Calculated properties

Within ωB97M(2)//PBE0-D3(BJ), the gas-phase reaction TiCp2Cl2 + HF → TiCp2FCl + HCl (remark: not checked against measurements) is found to have a ΔH_rxn at 298 K of -2.8 kJ mol⁻¹.
Cr on Cd's site in wurtzite CdSe (P63mc) was studied in r2SCAN+rVV10, where its number of unpaired electrons per defect of charge +2 equals 2, its number of unpaired electrons per defect of charge +1 equals 3, its number of unpaired electrons per defect of charge 0 equals 4, its on-site magnetic moment of Cr in the +2 charge state, integrated over the PAW sphere equals 2.38 Bohr magnetons, its on-site magnetic moment of Cr in the +1 charge state, integrated over the PAW sphere equals 2.89 Bohr magnetons and its on-site magnetic moment of Cr in the 0 charge state, integrated over the PAW sphere equals 3.37 Bohr magnetons.
A freestanding nanowire (growth direction [110], diameter 0.97 nm) of Ir (Fm-3m, #225) (14-atom repeat unit, axial transport at 300 K, atomic-sphere projection) was studied in r²SCAN (remark: magnetic here, unlike the bulk, perhaps spuriously; functionals differ widely on its moments), where its ballistic conductance projected onto the under-coordinated atoms, normalised to the total equals 75.0 %.
Within optB88-vdW//rev-vdW-DF2, an adlayer of (CH3)3CN on Si-terminated tetragonal MoSi2(112) (1.24 nm² cell) (remark: not checked against measurements) is found to have an average formation energy ΔE_form per adsorbed species at 0.8 adsorbates/nm², with gaseous CH4, NH3 and H2 as references of 1.59 eV, an average formation energy ΔE_form per adsorbed species at 1.6 adsorbates/nm², with gaseous CH4, NH3 and H2 as references of 1.62 eV, an average formation energy ΔE_form per adsorbed species at 2.4 adsorbates/nm², with gaseous CH4, NH3 and H2 as references of 1.77 eV, an average formation energy ΔE_form per adsorbed species at 3.2 adsorbates/nm², with gaseous CH4, NH3 and H2 as references of 1.97 eV and an average formation energy ΔE_form per adsorbed species at 4.0 adsorbates/nm², with gaseous CH4, NH3 and H2 as references of 2.32 eV.